First-principles data

Compound, Case, Theory, Remark, Result
splitting of surface-bound Mo(NH)Br3 into surface-bound MoNBr3 and one hydrogen adatom on the (001) face of beta-Mo2N terminated by molybdenum and nitrogen, -, harmonic transition-state theory on rev-vdW-DF2, this method missed its lab check on barriers, "log10 of the backward rate constant in s⁻¹ (300 °C, per site at unit coverages) 3.0"
reaction Ru(C2H5)Cp(CO)2* → Ru(C2H4)Cp(CO)2* + H* on Ru(10-11), -, harmonic transition-state theory on rev-vdW-DF2, this method missed its lab check on barriers; a ligand is bound by another atom than usual, "log10 of the backward rate constant in s⁻¹ (300 °C, per site at unit coverages) -9.2"
reaction WO2Cl2* + Al* → WO2Cl* + AlCl* on the W(110) surface, -, harmonic transition-state theory on rev-vdW-DF2, "this method missed its lab check on barriers; the barrier may be too low, as DFT didn't follow the whole path", "log10 of the backward rate constant in s⁻¹ (300 °C, per site at unit coverages) 5.7"
reaction of adsorbed MoOCl4 with adsorbed AlH3 to form adsorbed AlH3Cl and MoOCl3 on Mo(110), -, harmonic transition-state theory on rev-vdW-DF2, "this method missed its lab check on barriers; a bond is so stretched that an adsorbate may be little more than its pieces; the barrier may be far too high, as the path may not begin at the reactant's lowest pose; only an estimate, as no saddle converged", "log10 of the backward rate constant in s⁻¹ (300 °C, per site at unit coverages) 1.4"
the reaction Ti(N(CH3)2)2* → Ti(CH3NCH2)(N(CH3)2)* + H* on Al-terminated Al3Ti(110), -, harmonic transition-state theory on optB88-vdW//rev-vdW-DF2, "the same calculation in rev-vdW-DF2 missed its lab check on barriers; the program warned about an electronic state; the barrier may be too low, as DFT didn't follow the whole path", "log10 of the backward rate constant in s⁻¹ (300 °C, per site at unit coverages) 10.3"
the reaction Al(C2H5)3* + TiCl4* → Al(C2H5)3Cl* + TiCl3* on Al-terminated γ-TiAl(110), -, harmonic transition-state theory on RPBE//rev-vdW-DF2, may include the slab's own magnetism, "log10 of the backward rate constant in s⁻¹ (300 °C, per site at unit coverages) 3.2"
dissociation of adsorbed CH3C(C)CH2 into CH3C(C)CH* and H* on Si-terminated TaSi2(10-12), -, harmonic transition-state theory on RPBE//rev-vdW-DF2, -, "log10 of the backward rate constant in s⁻¹ (300 °C, per site at unit coverages) 3.5"
the reaction SiH4* + Cl* → SiH3* + HCl* on Rh(111) precovered with 6.0 Cl per nm², 1.01 nm² cell, harmonic transition-state theory on optB88-vdW//rev-vdW-DF2, the same calculation in rev-vdW-DF2 missed its lab check on clean surfaces' barriers; a bond is so stretched that an adsorbate may be little more than its pieces; an adsorbed state may be short-lived, "log10 of the backward rate constant in s⁻¹ (300 °C, per site at unit coverages) 6.9"
the reaction Ni(acac)2* → Ni(CH3C(O)CHC(CH2)O)(acac)* + H* on Si-terminated NiSi2(111), acac: acetylacetonate, harmonic transition-state theory on RPBE//rev-vdW-DF2, "a lower path, on which other bonds change too, may exist; the barrier may be too low, as DFT didn't follow the whole path", "log10 of the backward rate constant in s⁻¹ (300 °C, per site at unit coverages) -8.8; log10 of the reaction probability per collision from the gas (300 °C) -23.9"
reaction Al(acac)Cl2* → Al(acac)Cl* + Cl* on Al-terminated θ-CuAl2(001), acac: acetylacetonate, harmonic transition-state theory on r2SCAN+rVV10//rev-vdW-DF2, the same calculation in rev-vdW-DF2 missed its lab check on barriers; the surface itself rearranges, "log10 of the backward rate constant in s⁻¹ (300 °C, per site at unit coverages) 10.0"
reaction cyclo[CCCHCHCH]* → CHCHCHCC* on Al-terminated RuAl(100) precovered with 5.6 Cl per nm², cell cross-section 1.07 nm^2, harmonic transition-state theory on optB88-vdW//rev-vdW-DF2, the same calculation in rev-vdW-DF2 missed its lab check on clean surfaces' barriers; the surface itself rearranges; the search may have missed a lower arrangement of the layer, log10 of the backward rate constant in s⁻¹ (300 °C) 6.9
carbon-depositing step CNH* → NH* + C* on mixed nickel/silicon-terminated NiSi(111), -, harmonic transition-state theory on RPBE//rev-vdW-DF2, the surface itself rearranges, "log10 of the backward rate constant in s⁻¹ (300 °C, per site at unit coverages) -3.1"
CH3C* → CH3* + C* step on the tetragonal MoSi2(112) surface with Si termination, -, harmonic transition-state theory on rev-vdW-DF2, this method missed its lab check on barriers; the surface itself rearranges, "log10 of the backward rate constant in s⁻¹ (300 °C, per site at unit coverages) -3.3"
bond-breaking step that turns adsorbed Al(CH2CHCH2)I2 into adsorbed Al(CH2CHCH2)I plus iodine adatom on Al/Ni-terminated NiAl(110), -, harmonic transition-state theory on r2SCAN+rVV10//rev-vdW-DF2, the same calculation in rev-vdW-DF2 missed its lab check on barriers, "log10 of the backward rate constant in s⁻¹ (300 °C, per site at unit coverages) 9.6; log10 of the reaction probability per collision from the gas (300 °C) 0.0"
elementary step SiCl2I2* + * → SiClI2* + Cl* on tetragonal WSi2(112) with Si termination, -, harmonic transition-state theory on RPBE//rev-vdW-DF2, further bonds break past the saddle, "log10 of the backward rate constant in s⁻¹ (300 °C, per site at unit coverages) -0.6; log10 of the reaction probability per collision from the gas (300 °C) -7.0"
Cu(P(CH3)3)(acac)(ads) → Cu(acac)(ads) + P(CH3)3(ads) on Cu(111), acac: acetylacetonate, harmonic transition-state theory on RPBE//rev-vdW-DF2, -, "log10 of the backward rate constant in s⁻¹ (300 °C, per site at unit coverages) 3.6; log10 of the reaction probability per collision from the gas (300 °C) -14.2"
NH3* + O* → NH2* + OH* on CoAl(110) (Al/Co termination), -, harmonic transition-state theory on r2SCAN+rVV10//rev-vdW-DF2, the same calculation in rev-vdW-DF2 missed its lab check on barriers; the slab's lower magnetic state isn't used, "log10 of the backward rate constant in s⁻¹ (300 °C, per site at unit coverages) 7.1"
breakup of surface-bound COH into adsorbed OH and a C adatom on the ruthenium/silicon-terminated (110) face of RuSi with the CsCl crystal structure, -, harmonic transition-state theory on rev-vdW-DF2, this method missed its lab check on barriers; the surface itself rearranges; a lower minimum than the products' lies just after the saddle, "log10 of the backward rate constant in s⁻¹ (300 °C, per site at unit coverages) 0.9"
reaction IrCl3* + Si* → IrCl2* + SiCl* on Si-terminated IrSi(011) (axes b < a < c), -, harmonic transition-state theory on optB88-vdW//rev-vdW-DF2, "the same calculation in rev-vdW-DF2 missed its lab check on barriers; the surface itself rearranges; a lower path, on which other bonds change too, may exist; the path may not begin at the reactant's pose", "log10 of the backward rate constant in s⁻¹ (300 °C, per site at unit coverages) 4.5"
bond-breaking step that turns adsorbed SiHI2 into adsorbed SiI2 plus hydrogen adatom on Co/Si-terminated CoSi2(110), -, harmonic transition-state theory on r2SCAN+rVV10//rev-vdW-DF2, the same calculation in rev-vdW-DF2 missed its lab check on barriers; an adsorbate has partly split, "log10 of the backward rate constant in s⁻¹ (300 °C, per site at unit coverages) 10.4"
the reaction Pt(cyclo[CH2CH2CHCHCH2CHCHCH])(CH3)2* → Pt(CH3)2* + cyclo[CH2CH2CHCHCH2CHCHCH]* on Si-terminated PtSi(011) (axes b < a < c), -, harmonic transition-state theory on r2SCAN+rVV10//rev-vdW-DF2, the same calculation in rev-vdW-DF2 missed its lab check on barriers; a pose with a barely broken bond is lower; the surface itself rearranges; the saddle is mainly another motion than the bond's breaking, "log10 of the backward rate constant in s⁻¹ (300 °C, per site at unit coverages) -6.8"
N2O(a) → NO(a) + N(a) on the Co(0001) facet, -, harmonic transition-state theory on RPBE//rev-vdW-DF2, -, "log10 of the backward rate constant in s⁻¹ (300 °C, per site at unit coverages) -4.6; log10 of the reaction probability per collision from the gas (300 °C) -9.4"
the reaction P2* → 2 P* on Al/Rh-terminated RhAl(110), -, harmonic transition-state theory on r2SCAN+rVV10//rev-vdW-DF2, the same calculation in rev-vdW-DF2 missed its lab check on barriers, "log10 of the backward rate constant in s⁻¹ (300 °C, per site at unit coverages) 6.9"
decomposition of Al(CH3CH(CH2)CH3)2Cl* to Al(CH3CH(CH2)CH3)Cl* and CH3CH(CH2)CH3* on the Al/Ir-terminated (110) surface of IrAl, -, harmonic transition-state theory on rev-vdW-DF2, this method missed its lab check on barriers, "log10 of the backward rate constant in s⁻¹ (300 °C, per site at unit coverages) 4.6; log10 of the reaction probability per collision from the gas (300 °C) 0.0"
dissociation of adsorbed SiHF3 into SiF3* and H* on Si-terminated C54 TiSi2(111), -, harmonic transition-state theory on RPBE//rev-vdW-DF2, DFT didn't follow the whole path, "log10 of the backward rate constant in s⁻¹ (300 °C, per site at unit coverages) 5.3; log10 of the reaction probability per collision from the gas (300 °C) -9.9"
dissociation of adsorbed CHOH into COH* and H* on Si-terminated NbSi2(10-12), -, harmonic transition-state theory on r2SCAN+rVV10//rev-vdW-DF2, the same calculation in rev-vdW-DF2 missed its lab check on barriers, "log10 of the backward rate constant in s⁻¹ (300 °C, per site at unit coverages) 6.2"
SiH4* + Cl* → SiH3* + HCl* on Ti5Si3(0001) (Si/Ti termination), -, harmonic transition-state theory on RPBE//rev-vdW-DF2, the program warned about an electronic state, "log10 of the backward rate constant in s⁻¹ (300 °C, per site at unit coverages) 8.5"
CH3(ads) → CH2(ads) + H(ads) on Ir(111) (CH3 precoverage 7.8 nm⁻²), cell cross-section 1.03 nm^2, harmonic transition-state theory on r2SCAN+rVV10//rev-vdW-DF2, "the same calculation in rev-vdW-DF2 missed its lab check on clean surfaces' barriers; the layer rearranges into a higher form than its reference, and a lower one may exist; an adsorbed state may be short-lived", "log10 of the backward rate constant in s⁻¹ (300 °C, per site at unit coverages) 10.1"
carbon-depositing step COH* → OH* + C* on mixed cobalt/silicon-terminated CoSi(100), -, harmonic transition-state theory on r2SCAN+rVV10//rev-vdW-DF2, the same calculation in rev-vdW-DF2 missed its lab check on barriers; the surface itself rearranges; the energy of spin polarization is rev-vdW-DF2's; the slab's lower magnetic state isn't used, "log10 of the backward rate constant in s⁻¹ (300 °C, per site at unit coverages) -0.4"